First-principles data

According to DFT (r2SCAN), the (100) facet of ordered GaAs0.5Sb0.5 in P2_1 (film thickness 11.4 Å) has a surface energy of 0.2 J/m2.
At the HISS level, the (10-10) surface of Sc3IrGa5 in P-62m (17.1 Å film) (remark: doubtful: it includes the strain energy of another functional's geometry) shows a surface energy of 1.7 J/m2.
According to PET-OMat-S (machine-learned potential), the (111) surface of Hf2Co6B in Fm-3m (12.9 Å film) has a surface energy of 2.3 J/m2.
According to DFT (PBEsol), the (10-10) facet of Cs2LiCrBr6 (cesium lithium chromium bromide) in P-3m1 (film thickness 12.9 Å) has a surface energy of 0.1 J/m2.